DFT results

1. Sn2Ti4O9 in P321, no. 150: r²SCAN bulk modulus 36 GPa
2. W12BeY11O48 in P1, no. 1: r²SCAN+U bulk modulus 123 GPa
3. TiVMoN3 in R3: GGA-PBEsol bulk modulus 349 GPa
4. Bi2S in P-3m1, no. 164: r²SCAN+rVV10 bulk modulus 36 GPa
5. Pd2Pt3 in R-3m: r²SCAN bulk modulus 233 GPa
6. Fe2Mn3Ge2Si in Ibam, no. 72: r²SCAN bulk modulus 145 GPa
7. ZnFe3 in Fm-3m, no. 225: r²SCAN bulk modulus 162 GPa
8. AlMg2AgSe4 in I-42m, no. 121: r²SCAN+rVV10 bulk modulus 55 GPa
9. MgV2O6 (magnesium metavanadate) in Pbcn, no. 60: r²SCAN+U bulk modulus 65 GPa
10. Au7Ir3Zr5 in Cm, no. 8: r²SCAN bulk modulus 171 GPa
11. Ir2OsMo2N in P3m1, no. 156: r²SCAN bulk modulus 359 GPa
12. Ti4AlGe2AsO16 in Cmmm, no. 65: r²SCAN+rVV10 bulk modulus 244 GPa
13. Ca2RuCl6 in C2/m: r²SCAN bulk modulus 14 GPa
14. Cu3B2O6 in P-1, no. 2: r²SCAN+U+rVV10 bulk modulus 105 GPa
15. Sn3Sr9O2 in P-3m1, no. 164: r²SCAN bulk modulus 38 GPa
16. Ni7Hf3 in P-1, no. 2: r²SCAN bulk modulus 189 GPa